1. orthorhombic B4 Ir5 Lu2 (Fmmm): HSE06 hybrid DFT formation energy -0.9 eV/atom